* amorphous Al2O3 on β-Ga2O3(-201), O atom (bonded to 3 Ga at 1.86 to 1.96 Å; 3.0 Å from the defect's centre; 3.1 Å into the β-Ga2O3 from the interface) at an O vacancy (charge 0; 3.1 Å into the β-Ga2O3 from the interface) in a stack: PBEsol ΔSCF on HSE06 geometries (remark: atoms' shifts narrowly missed their lab check; one small model of the interface; the glass has partly ordered) change in the same atom's O 1s binding energy on introducing the defect -0.01 eV, initial-state O 1s binding energy shift relative to the same atom in the defect-free structure 0.11 eV, contribution of final-state screening to the oxygen 1s XPS shift compared with the same atom without the defect -0.12 eV
* HfO2 on In-terminated InP(001), O atom (bonded to 1 H at 0.97 Å, 2 In at 2.30 to 2.32 Å and 1 Hf at 2.50 Å; bonded to the added H; 0.3 Å into the amorphous HfO2 from the interface) at interstitial H (charge +1; at the interface) in a stack: HSE06 ΔSCF (remark: atoms' shifts narrowly missed their lab check; one small model of the interface) O 1s BE shift (reference: mean peak position inside the amorphous HfO$_2$, defect absent) 1.66 eV
* SiO$_2$/Si$_{0.75}$Ge$_{0.25}$(001) strained to Si, O atom (bonded to 2 Si at 1.62 to 1.65 Å with an angle of 132°; 3.1 Å from the defect's centre; 1.5 Å into the amorphous SiO2 from the interface) at a Si dangling bond (backed by two Si and one Ge, a centre of the Pb family) (charge 0; spin moment 1 μB; 0.9 Å into the Si0.75Ge0.25 from the interface) in a stack: HSE06 ΔSCF (remark: atoms' shifts narrowly missed their lab check; one small model of the interface; the alloy is an ordered stand-in; the mean of any spin-split line) change in the same atom's O 1s binding energy on introducing the defect -0.02 eV
* atomistic model 2 of SiO$_2$ on the (111) surface of silicon, O atom (bonded to 2 Si at 1.62 to 1.65 Å with an angle of 139°; 4.0 Å from the defect's centre; at the interface) at a Si dangling bond (backed by three Si, a centre of the Pb family) (charge +1; 2.0 Å into the Si from the interface) in a stack: HSE06 ΔSCF (remark: atoms' shifts narrowly missed their lab check; one small model of the interface) change in the same atom's O 1s binding energy on introducing the defect 0.35 eV
* amorphous GaZnO_x (Ga/Zn = 1/5), O atom (neighbours Zn at 1.82 Å (which has 4 O), Zn at 1.88 Å (4 O), Zn at 1.92 Å (4 O); 3.14 Å from the defect) at an O vacancy holding one H (charge +1; as H on metal; the missing O was bonded to 4 Zn; nearest metals Zn at 1.8 Å, Zn at 1.9 Å, Zn at 2.6 Å, Zn at 2.7 Å and Zn at 3.1 Å): HSE06 ΔSCF on r²SCAN geometries (remark: not checked against measurements; a learned potential made the glass; without the cell's charged background, about 0.2 eV higher per unit of positive charge) O 1s core-level shift (CLS) from the mean O binding energy in the pristine film -0.69 eV
* amorphous Al2O3 between TaN(001) electrodes with 4.8 more O per nm², O atom (bonded to 3 Al at 1.75 to 1.84 Å; 2.8 Å from the defect's centre; 3.6 Å into the amorphous Al2O3 from the electrode's outer plane) at interstitial O (2.0 Å into the amorphous Al2O3 from the electrode's outer plane) in a stack: PBEsol ΔSCF on r²SCAN geometries (remark: atoms' shifts narrowly missed their lab check; one small model of the interface; the stack has a lower, rebuilt form; includes a wider rearrangement of the stack; atoms move off their sites; the shift's zero is unsure by a few tenths of an eV) shift in the oxygen 1s core-electron binding energy from its mean between 3 and 5.5 Å from the metal in defect-free amorphous Al$_2$O$_3$ -0.87 eV, O 1s core-level shift in the initial-state approximation, referenced to the average over sites 3–5.5 Å from the metal in defect-free a-Al$_2$O$_3$ -0.88 eV, O 1s core-level shift due to final-state effects, taking as reference the mean line 3 to 5.5 Å from the metal in the defect-free amorphous Al$_2$O$_3$ layer 0.01 eV
* amorphous GaZnO_x (Ga/Zn = 2/1), O atom (neighbours Ga at 1.84 Å (which has 4 O), Ga at 1.87 Å (4 O), Ga at 1.95 Å (5 O)), defect-free, melt-quenched sample 4: HSE06 ΔSCF on r²SCAN geometries (remark: not checked against measurements; a learned potential made the glass) O 1s core-level shift (CLS) from the mean O binding energy in the pristine film 0.23 eV
* amorphous Al$_2$O$_3$/amorphous In$_3$GaZn$_2$O$_8$ heterostructure, O atom (bonded to 3 Al at 1.82 to 1.87 Å; 2.0 Å from the defect's centre; 1.3 Å into the amorphous Al2O3 from the interface) at an O vacancy (charge +2; 0.6 Å into the amorphous In3GaZn2O8 from the interface) in a stack: HSE06 ΔSCF (remark: atoms' shifts narrowly missed their lab check; one small model of the interface; includes a wider rearrangement of the stack; atoms move off their sites) O 1s BE shift (reference: mean peak position inside the amorphous Al$_2$O$_3$, defect absent) 1.33 eV
* amorphous HfO$_2$/amorphous SiO$_2$ heterostructure, O atom (bonded to 1 Si at 1.63 Å and 2 Hf at 2.15 to 2.17 Å; 4.7 Å from the defect's centre; 0.2 Å into the amorphous SiO2 from the interface) at an O vacancy with added 2 F (charge 0; 0.8 Å into the amorphous HfO2 from the interface) in a stack: PBEsol ΔSCF on HSE06 geometries (remark: atoms' shifts narrowly missed their lab check; one small model of the interface; includes a wider rearrangement of the stack) change in the same atom's O 1s binding energy on introducing the defect 0.81 eV, initial-state O 1s binding energy shift relative to the same atom in the defect-free structure 0.91 eV, contribution of final-state screening to the oxygen 1s XPS shift compared with the same atom without the defect -0.10 eV
* pristine ruthenium (0001) substrate, O atom (bonded to C and Ru; O-C 1.25 Å, O-Ru 2.11 Å) of intact adsorbed Ru(acac)3, adsorbed at a surface density of 0.63 × 10¹⁴ per cm²: RPBE ΔSCF on r²SCAN+rVV10 geometries (remark: not checked against measurements; partly dissociated, with a bond stretched by over 18%) O 1s BE shift from O with 2 bonded H neighbors in H$_2$O vapor (WF of the adsorbate-free surface added) -4.15 eV
* amorphous Al$_2$O$_3$/amorphous InGaZn$_4$O$_7$ heterostructure, O atom (bonded to 2 Al at 1.73 to 1.78 Å and 1 Zn at 1.91 Å; 2.9 Å from the defect's centre; 0.8 Å into the amorphous Al2O3 from the interface) at an O vacancy with added 2 H (charge +2; 0.1 Å into the amorphous Al2O3 from the interface) in a stack: HSE06 ΔSCF (remark: atoms' shifts narrowly missed their lab check; one small model of the interface; includes a wider rearrangement of the stack; atoms move off their sites) O 1s BE shift (reference: mean peak position inside the amorphous Al$_2$O$_3$, defect absent) 0.40 eV
* In-Ga-Zn oxide (amorphous, 3:1:1 metal atomic ratio), O atom (neighbours In at 2.04 Å (which has 4 O), In at 2.12 Å (5 O), In at 2.15 Å (5 O); 2.58 Å from the defect) at an O vacancy (charge +2; the missing O was bonded to 3 In; nearest metals In at 2.4 Å, In at 2.5 Å, In at 3.0 Å, Zn at 3.1 Å and In at 3.2 Å): r²SCAN ΔSCF (remark: not checked against measurements; a learned potential made the glass; without the cell's charged background, about 0.2 eV higher per unit of positive charge) O 1s core-level shift (CLS) from the mean O binding energy in the pristine film 0.25 eV
* In-Ga-Zn oxide (amorphous, 10:1:1 metal atomic ratio), O atom (neighbours In at 2.06 Å (which has 5 O), In at 2.10 Å (5 O), In at 2.17 Å (5 O); 2.54 Å from the defect) at an O vacancy (charge 0; the missing O was bonded to 3 In and 1 Ga; nearest metals Ga at 1.5 Å, In at 2.2 Å, In at 2.2 Å, In at 2.8 Å and In at 3.6 Å): HSE06 ΔSCF on r²SCAN geometries (remark: not checked against measurements; a learned potential made the glass; the structure isn't a minimum in HSE06; includes a lasting rearrangement of the glass) O 1s core-level shift (CLS) from the mean O binding energy in the pristine film -0.07 eV
* amorphous SiO2 on amorphous InGaZnO4, O atom (bonded to 2 Si at 1.79 to 1.91 Å and 1 In at 2.19 Å; 2.4 Å from the defect's centre; 0.4 Å into the amorphous SiO2 from the interface) at interstitial O (charge -2; 1.6 Å into the amorphous SiO2 from the interface) in a stack: PBEsol ΔSCF on HSE06 geometries (remark: atoms' shifts narrowly missed their lab check; one small model of the interface; includes a wider rearrangement of the stack; atoms move off their sites; includes this model's interface dipole) O 1s BE shift (reference: mean peak position inside the amorphous InGaZnO$_4$, defect absent) -0.81 eV, initial-state contribution to the O 1s core-level shift relative to the mean line position inside defect-free amorphous InGaZnO$_4$ -1.37 eV, final-state shift ΔE$_{FS}$(O 1s) vs. the mean line inside a-InGaZnO$_4$ without the defect 0.56 eV
* bixbyite scandium(III) oxide, vacancy–Al defect pair ($\mathrm{V_{O}}$–$\mathrm{Al_{Sc}}$), charge +2, on the Sc site with 6 O at 2.08 to 2.16 Å, atom: O with 1 Al at 1.92 Å and 3 Sc at 2.07 to 2.27 Å, 1.9 Å from the defect: HSE06 ΔSCF on r²SCAN geometries (remark: such values missed their lab check) O 1s core-electron binding energy shift (ΔCEBE) relative to the pristine lattice 0.77 eV
* hydroxylated monoclinic HfO$_2$ ($\bar{1}$11) facet with 2.3 terminal OH and 2.3 μ-OH groups per nm², O atom (bonded to C and Ti, and to Hf of the surface; one of 2 alike) of intact adsorbed Ti(OiPr)4, adsorbed at a surface density of 0.57 × 10¹⁴ per cm²: PBEsol ΔSCF on r²SCAN+rVV10 geometries (remark: not checked against measurements) core-level O 1s binding-energy shift relative to O bonded to C and Ti in gaseous Ti(OiPr)4 -0.22 eV
* monoclinic HfO$_2$(001) film with TaC(001) top and bottom electrodes, O atom (bonded to 2 Hf at 1.96 to 1.98 Å with an angle of 107°; 2.3 Å from the defect's centre; 3.4 Å into the monoclinic HfO2(001) from the electrode's outer plane) at an O vacancy (2.1 Å into the monoclinic HfO2(001) from the electrode's outer plane) in a stack: PBEsol ΔSCF on r²SCAN geometries (remark: atoms' shifts narrowly missed their lab check; one small model of the interface; the stack has a lower, rebuilt form; atoms move off their sites) change in the same atom's O 1s binding energy on introducing the defect -0.67 eV, initial-state O 1s binding energy shift relative to the same atom in the defect-free structure -0.50 eV, contribution of final-state screening to the oxygen 1s XPS shift compared with the same atom without the defect -0.17 eV
* ZrSiO4 [I41/amd], P on Si's site next to interstitial H, charge 0, atom: O with 1 P at 1.63 Å and 2 Zr at 2.13 to 2.19 Å, 1.6 Å from the defect: r²SCAN ΔSCF (remark: such values missed their lab check) O 1s core-electron binding energy shift (ΔCEBE) relative to the pristine lattice 0.13 eV, initial-state O 1s binding-energy shift with respect to the pristine crystal 0.35 eV, screening contribution to the O 1s binding-energy shift with respect to the pristine crystal -0.22 eV
* alpha-quartz silicon dioxide [#154], Ir interstitial ($\mathrm{Ir_{i}}$), charge +3, atom: O with 2 Si at 1.71 to 1.72 Å and 1 Ir at 2.14 Å, 2.1 Å from the defect: r²SCAN ΔSCF (remark: such values missed their lab check; less sure, as charge may have moved towards the hole) O 1s core-electron binding energy shift (ΔCEBE) relative to the pristine lattice 3.74 eV, screening contribution to the O 1s binding-energy shift with respect to the pristine crystal -0.92 eV
* orthorhombic Hf0.5Zr0.5O2(100) on amorphous SiO2, O atom (bonded to 1 Si at 1.58 Å and 1 Hf at 2.06 Å with an angle of 98°; 5.4 Å from the defect's centre; 0.6 Å into the amorphous SiO2 from the interface) at an O vacancy with added H (charge -1; 0.3 Å into the amorphous SiO2 from the interface) in a stack: PBEsol ΔSCF on HSE06 geometries (remark: atoms' shifts narrowly missed their lab check; one small model of the interface; the alloy is an ordered stand-in; atoms move off their sites; includes this model's interface dipole) O 1s core-level shift vs. the average line in pristine orthorhombic Hf$_{0.5}$Zr$_{0.5}$O$_2$ -0.32 eV, initial-state component of the O 1s BE shift with respect to the mean line in undefected orthorhombic Hf$_{0.5}$Zr$_{0.5}$O$_2$ -1.11 eV, final-state binding-energy shift ΔE$_{final}$ of O 1s w.r.t. the interior average of defect-free o-phase Hf$_{0.5}$Zr$_{0.5}$O$_2$ 0.79 eV
* SiO2 on the polar faces of 4H-SiC, O atom (bonded to 1 H at 1.02 Å and 2 Si at 1.76 to 1.81 Å; bonded to the added H; 2.7 Å into the amorphous SiO2 from the interface at the Si face (0001) of 4H-SiC) at an O vacancy with added 2 H (charge +2; 1.2 Å into the amorphous SiO2 from the interface at the Si face (0001) of 4H-SiC) in a stack: HSE06 ΔSCF (remark: atoms' shifts narrowly missed their lab check; one small model of the interface; the passivant doesn't stay bonded at the defect) change in the same atom's O 1s binding energy on introducing the defect 2.87 eV
* In-Ga-Zn oxide (amorphous, 3:2:1 metal atomic ratio), hydroxyl's O at interstitial H (charge +1): LAK ΔSCF on r²SCAN geometries (remark: a learned potential made the glass; without the cell's charged background, about 0.2 eV higher per unit of positive charge; some sites include a lasting rearrangement of the glass) O 1s core-level shift (CLS) from the mean O 1s binding energy of the defect-free film, averaged over the 4 sites with 2 In and 1 Zn nearest neighbours 1.43 eV, O 1s core-level shift (CLS) from the mean O 1s binding energy of the defect-free film, averaged over the 5 sites with 1 In and 1 Ga nearest neighbours 1.68 eV
* SiO$_2$/GaN(1$\bar{1}$00) stack, O atom (bonded to 1 Si at 1.61 Å and 1 Ga at 1.78 Å with an angle of 140°; 2.9 Å from the defect's centre; 1.2 Å into the amorphous SiO2 from the interface) at an N vacancy (charge +1; 0.6 Å into the GaN from the interface) in a stack: PBEsol ΔSCF on HSE06 geometries (remark: atoms' shifts narrowly missed their lab check; one small model of the interface; atoms move off their sites) O 1s BE shift (reference: mean peak position inside the amorphous SiO$_2$, defect absent) -0.72 eV, initial-state contribution to the O 1s core-level shift relative to the mean line position inside defect-free amorphous SiO$_2$ 0.28 eV, final-state shift ΔE$_{FS}$(O 1s) vs. the mean line inside a-SiO$_2$ without the defect -1.00 eV
* amorphous In-Ga-Zn oxide (In:Ga:Zn = 4:1:1), O atom (neighbours In at 2.19 Å (which has 6 O), In at 2.21 Å (4 O), In at 2.23 Å (6 O), In at 2.23 Å (6 O); 2.85 Å from the defect) at interstitial H (charge -1; as H on metal; nearest metals In at 1.8 Å, In at 3.1 Å, In at 3.4 Å, In at 3.5 Å and In at 3.5 Å): LAK ΔSCF on r²SCAN geometries (remark: not checked against measurements; a learned potential made the glass; usually not the lowest form at this charge; without the cell's charged background, about 0.2 eV higher per unit of positive charge) O 1s core-level shift (CLS) from the mean O binding energy in the pristine film -0.43 eV